First-principles data

MS2 run on Ti-Fe compound Ti5Fe (P4/mmm) finished: electronic density of states near the Fermi level (within about 0.2 eV) = 1.134 states/eV per atom